Simulation summary

Q: What does rev-vdW-DF2 on r2SCAN+rVV10 geometries give for the reaction Si-O + HBr → Si-Br + H-O of one molecule with one Si-O bond in Si2N2O in the amorphous state (lowest-lying among such bonds considered) (remark: barely checked against measurements; a learned potential made the glass; probably about 0.2 eV too low, to judge by coupled cluster on molecules; the attacked bond doesn't fully break)?
A: The transition-state energy (relative to the free gas and the empty glass) is 0.56 eV.

Q: What does r2SCAN+rVV10 give for the reaction AlMe3 → AlMe2* + Me* (AlMe3 = trimethylaluminium) at a full inhibitor layer of butanethiol (bound by BuSH → C4H9* + S* + ½ H2; 2.7 per nm²), less one molecule per cell, on clean (110) facet of W (cell footprint 1.48 nm²) (remark: not checked against measurements; from a constrained structure, not a true saddle)?
A: The transition-state energy (relative to the separated reactants) is -1.97 eV.

Q: What does rev-vdW-DF2//r2SCAN+rVV10 give for the reaction CoCp(CO)2 → C7H4CoO2* + H* (by C-H scission; CoCp(CO)2 = dicarbonyl(cyclopentadienyl)cobalt) at a full inhibitor layer of acetylacetone (enol) (bound by Hacac → C5H7O2* + ½ H2; 2.5 per nm²) on clean (0001) facet of Ru (cell footprint 1.57 nm²) (remark: not checked against measurements; the inhibitors move aside, over an unknown barrier)?
A: The transition-state energy (relative to the separated reactants) is 0.42 eV, the activation barrier (from the adsorbed state) is 1.04 eV, the shift of the transition-state energy by the inhibitor (inhibited less uninhibited surface, each at its best site) is 3.14 eV and the reaction energy (from the separated reactants to the adsorbed products) is 0.08 eV.

Q: What does HSE06-D3(BJ)//r2SCAN+rVV10 give for the reaction MoF6 → MoF5* + F* at a full inhibitor layer of trimethoxy(propyl)silane (bound by Si(nPr)(OMe)3 + H* → SiC5H13O2* + CH4O; 2.8 per nm²) on a-SiO2 with a surface OH coverage of 4.1 per nm² (cell footprint 1.45 nm²) (remark: not checked against measurements; an inhibitor lifts off the surface, over an unknown barrier; an unconfirmed saddle; includes a rearrangement of the surface; one patch of a glass that a learned potential made; the slab has a lower form)?
A: The transition-state energy (relative to the separated reactants) is 1.30 eV and the activation barrier (from the adsorbed state) is 1.58 eV.

Task: estimate the r2SCAN+rVV10 result for the reaction C4H9S* + H2O → BuSH + OH* at a full inhibitor layer of butanethiol (bound by BuSH → C4H9S* + ½ H2; 5.6 per nm²) on clean TiN(100) surface (cell footprint 1.78 nm²) (remark: this method missed its lab check on layers' densities and losses).
Answer: transition-state energy (relative to the separated reactants) -0.68 eV, reaction energy (from the separated reactants to the adsorbed products) -0.81 eV, reaction energy (from the separated reactants to the separated products) 0.12 eV, reaction energy (from the separated reactants to the separated products, with the surface annealed) -0.05 eV and desorption energy of the gaseous product 0.93 eV

Task: estimate the r2SCAN+rVV10 result for the reaction O-H* + MoCl5 → O-MoCl4* + HCl at a full inhibitor layer of ethanol (bound by EtOH + OH* → C2H5O* + H2O; 5.4 per nm²), less one molecule per cell, on amorphous Al2O3 with 7.2 OH per nm² (1.11 nm² cell) (remark: not checked against measurements; from a constrained structure, not a true saddle; one patch of a glass that a learned potential made; the slab has a lower form).
Answer: transition-state energy (relative to the separated reactants) 0.84 eV, activation barrier (from the adsorbed state) 1.78 eV and shift of the transition-state energy by the inhibitor (inhibited less uninhibited surface, each at its best site) 2.16 eV

Task: estimate the optB88-vdW//r2SCAN+rVV10 result for the reaction [C4H9S]* + Ru(EtCp)2 → EtCp* + [C4H9S]Ru(EtCp) (Ru(EtCp)2 = bis(ethylcyclopentadienyl)ruthenium) at a full inhibitor layer of butanethiol (bound by BuSH + OH* → C4H9S* + H2O; 5.2 per nm²) on amorphous InGaZnO4 with 6.9 OH per nm² (1.16 nm² cell) (remark: not checked against measurements; from a constrained structure, not a true saddle; one patch of a glass that a learned potential made; the slab has a lower form).
Answer: transition-state energy (relative to the separated reactants) 2.27 eV and activation barrier (from the adsorbed state) 3.25 eV

Q: What does rev-vdW-DF2//r2SCAN+rVV10 give for the reaction [C2H3O2]* + Hf(MeCp)2Me(OMe) → Me* + [C2H3O2]Hf(MeCp)2(OMe)* (Hf(MeCp)2Me(OMe) = methoxo(methyl)bis(methylcyclopentadienyl)hafnium) at a full inhibitor layer of acetic acid (bound by AcOH → C2H3O2* + ½ H2; 6.7 per nm²), less one molecule per cell, on bare Cu(111) (1.48 nm² cell) (remark: not checked against measurements; an unconfirmed saddle)?
A: The transition-state energy (relative to the separated reactants) is 0.92 eV and the activation barrier (from the adsorbed state) is 1.50 eV.

Task: estimate the r2SCAN+rVV10 result for the reaction [C3H4F3S]* + MoO2Cl2 → Cl* + [C3H4F3S]MoO2Cl at a full inhibitor layer of CF3C2H4SH (bound by CF3C2H4SH + NH2* → C3H4SF3* + NH3; 3.4 per nm²) on amorphous Si3N4 film surface with NH2 and NH site densities of 4.3 and 4.3 nm⁻², respectively (cell footprint 1.16 nm²) (remark: not checked against measurements; from a constrained structure, not a true saddle; its edge-sharing tetrahedra may be unusually reactive; one patch of a glass that a learned potential made; the slab has a lower form; the true top may be higher).
Answer: transition-state energy (relative to the separated reactants) -0.27 eV and activation barrier (from the adsorbed state) 0.28 eV

Q: What does rev-vdW-DF2//r2SCAN+rVV10 give for the reaction [C2H5O]* + Ru(EtCp)2 → EtCp* + [C2H5O]Ru(EtCp) (Ru(EtCp)2 = bis(ethylcyclopentadienyl)ruthenium) at a full inhibitor layer of ethanol (bound by EtOH → C2H5O* + ½ H2; 5.9 per nm²), less one molecule per cell, on clean (110) facet of Mo (cell footprint 1.54 nm²) (remark: not checked against measurements; a lower path may exist; from a constrained structure, not a true saddle; the reference layer relaxed to a lower form)?
A: The transition-state energy (relative to the separated reactants) is 3.94 eV and the activation barrier (from the adsorbed state) is 4.52 eV.

Task: estimate the rev-vdW-DF2//r2SCAN+rVV10 result for the reaction Ru(tmm)(CO)3 → Ru(tmm)(CO)2* + CO (Ru(tmm)(CO)3 = tricarbonyl(trimethylenemethane)ruthenium) at a full inhibitor layer of trimethoxy(propyl)silane (bound by Si(nPr)(OMe)3 + H* → SiC5H13O2* + CH4O; 2.5 per nm²), less one molecule per cell, on amorphous HfO2 with 6.7 OH per nm² (1.19 nm² cell) (remark: not checked against measurements; one patch of a glass that a learned potential made).
Answer: transition-state energy (relative to the separated reactants) 1.57 eV, activation barrier (from the adsorbed state) 2.18 eV, shift of the transition-state energy by the inhibitor (inhibited less uninhibited surface, each at its best site) 0.68 eV, reaction energy (from the separated reactants to the adsorbed products) 1.28 eV and reaction energy (from the separated reactants to the separated products) 1.41 eV

Q: What does r2SCAN on r2SCAN+rVV10 geometries give for the reaction Si-O + HF → Si-F + H-O of one molecule with one Si-O bond in borophosphosilicate glass with three B and two P to 14 Si (modelled as Si28B6P4O75) (at one 1.62 Å bond picked as typical, with the attacked Si bonded to 4 O, and the leaving O to 2 Si at an angle of 143° to the bond) (remark: barely checked against measurements; the glass is a bond-switching model; probably about 0.2 eV too low, to judge by coupled cluster on molecules; the highest of 2 saddles)?
A: The transition-state energy (relative to the free gas and the empty glass) is 1.09 eV and the activation barrier (from the molecule's lowest state beside the bond) is 1.25 eV.

Task: estimate the optB88-vdW//r2SCAN+rVV10 result for the reaction O-[C4H12NSi]* + MoO2Cl2 → O-MoOCl2(O[C4H12NSi])* at a full inhibitor layer of bis(dimethylamino)dimethylsilane (bound by SiMe2(NMe2)2 + H* → SiC4H12N* + C2H7N; 2.3 per nm²), less one molecule per cell, on hydroxylated m-ZrO2(-111) with 4.5 bridging OH/nm² (cell footprint 1.33 nm²) (remark: not checked against measurements).
Answer: transition-state energy (relative to the separated reactants) 0.50 eV and activation barrier (from the adsorbed state) 3.07 eV

Task: estimate the rev-vdW-DF2//r2SCAN+rVV10 result for the reaction Ru(tmm)(CO)3 → Ru(tmm)(CO)2* + CO (Ru(tmm)(CO)3 = tricarbonyl(trimethylenemethane)ruthenium) at a full inhibitor layer of bis(dimethylamino)dimethylsilane (bound by SiMe2(NMe2)2 + H* → SiC4H12N* + C2H7N; 2.0 per nm²) on a-TiO2 with a surface OH coverage of 4.1 per nm² (cell footprint 1.46 nm²) (remark: not checked against measurements; one patch of a glass that a learned potential made).
Answer: transition-state energy (relative to the separated reactants) 1.50 eV, activation barrier (from the adsorbed state) 2.00 eV, shift of the transition-state energy by the inhibitor (inhibited less uninhibited surface, each at its best site) 0.45 eV, reaction energy (from the separated reactants to the adsorbed products) 1.31 eV and reaction energy (from the separated reactants to the separated products) 1.53 eV

Task: estimate the optB88-vdW//r2SCAN+rVV10 result for the reaction Hf(NMe2)4 → C8H23HfN4* + H* (by C-H scission; Hf(NMe2)4 = tetrakis(dimethylamido)hafnium) at a full inhibitor layer of aniline (bound by aniline → C6H6N* + H*; 4.5 per nm²) on bare TiSi2(001) in the C54 phase (cell footprint 1.57 nm²) (remark: not checked against measurements; a higher saddle may lie on the way; the inhibitors move aside, over an unknown barrier; the slab has a lower form).
Answer: transition-state energy (relative to the separated reactants) 2.04 eV, activation barrier (from the adsorbed state) 2.88 eV and shift of the transition-state energy by the inhibitor (inhibited less uninhibited surface, each at its best site) 4.34 eV